First-principles data

| Crystal | Symmetry | Functional | Result | expt. |
|---|---|---|---|---|
| Fe4Pd15Sb (iron palladium antimonide) | P4/mmm | r²SCAN | mean Bader basin volume (Fe) 10.9 Å³; mean Bader basin volume (Pd) 15.7 Å³; mean Bader basin volume (Sb) 16.8 Å³ | - |
| rock-salt silver monochloride | - | r²SCAN | mean electron effective mass 0.29 electron masses | electron mass 0.43 m_e |
| Eu3GdV4O16 | C222 | r²SCAN | energy above hull 0.0 meV/atom; cohesive energy 6.16 eV/atom; density 5.35 g/cm³ | - |
| Pt-Ga compound Pt5Ga3 | Cmmm | r²SCAN | reflectance (450 nm) 58 %; reflectance (550 nm) 52 %; reflectance (633 nm) 50 %; reflectance (650 nm) 50 % | - |
| MgLiBrCl2 | P21/m | r2SCAN+rVV10 | volume 21.8 Å³ per atom | - |
| BaYb2Sb2 (barium ytterbium antimonide) | P-3m1 | r2SCAN+rVV10 | interband ε2 (3 eV) 8.5; interband ε2 (5 eV) 6.4 | - |
| Li2NpBr6 (lithium neptunium bromide) | P-31m | r2SCAN+rVV10 shifted to the HSE06 gap | refractive index at long wavelengths 1.88; electronic permittivity 3.55; refractive index at 589 nm 1.93; birefringence at long wavelengths 0.033; birefringence at 589 nm 0.036; Abbe number 23 | - |
| Ti3SnB (titanium tin boride) | P63/mmc | r²SCAN | elastic constant (C11) 249 GPa; elastic constant (C12) 58.4 GPa; elastic constant (C13) 72.3 GPa; elastic constant (C33) 247 GPa; elastic constant (C44) 85.1 GPa | - |
| Sc-Pd compound Sc3Pd7 | C2/m | r²SCAN | elastic constant (C46) -0.5 GPa | - |
| Gd-Sn compound GdSn2 | Cmcm | r²SCAN | nearest neighbours (Sn–Sn) 2.96 Å; nearest neighbours (Gd–Sn) 3.18 Å | - |
| Ba-Ag-Au compound Ba8Ag5Au | I-4 | r²SCAN | resistivity times mean free path along worst axis 33.0 ×10⁻¹⁶ Ω m² | - |
| V-Pd-Al compound VPd6Al | P4/mmm | r²SCAN | shear modulus 69.3 GPa; Young's modulus 185 GPa; Poisson ratio 0.33; density 10.3 g/cm³; hydrostatic bulk modulus 185 GPa; universal anisotropy index 1.4 | - |